DFT results

Crystal & Functional & N(E) within ~0.2 eV of E$_F$ [states/eV per atom] \\
\hline
InNTi$_2$ MAX phase & r2SCAN & 0.539 \\